Calculations on an unsupported (110) nanosheet comprising 8 cationic layers of orthorhombic Pca21-HfO₂ (polar c axis, 2×1 supercell, clean surfaces) with r2SCAN+rVV10 (remark: not checked against measurements) yield a surface stress component parallel to the 10.08 Å lattice vector (positive = tensile) of -2.69 N/m, a diagonal component of the surface stress tensor perpendicular to the 10.08 Å lattice vector (tension taken as positive) of 0.82 N/m and a surface shear stress magnitude along the 10.08 Å cell vector of 0.01 N/m.